Computed values

| compound | space group | functional | shear modulus [GPa] | Young's modulus [GPa] |
|---|---|---|---|---|
| wurtzite-derived orthorhombic SnZnN2 | Pna2_1 | r2SCAN meta-GGA | 70 | 183 |
| La5CO4 | Immm | r2SCAN meta-GGA | 64 | 164 |
| La5Pd5Cu2 | C2/m | r2SCAN meta-GGA | 16 | 44 |
| Sn5GaMn6Zr | P-6m2 | r2SCAN meta-GGA | 55 | 131 |
| Y2GeCl2 | R-3m | r²SCAN+D4 | 17 | 41 |
| orthorhombic AlDyO3 | - | r2SCAN meta-GGA | 127 | 317 |
| olivine InLiGeO4 | - | r2SCAN meta-GGA | 57 | 144 |
| Ba5NbN5 | Pbcm | r2SCAN meta-GGA | 23 | 63 |